DFT results

Q: What does r2SCAN give for Mn(B) in c-BN (net spin moment: 4 μB for charge 0, 5 μB for charge -1) (remark: this method missed its lab check)?
A: The E(−/0) - E_VBM is 2.58 eV and the E_CBM - E(−/0) is 2.42 eV.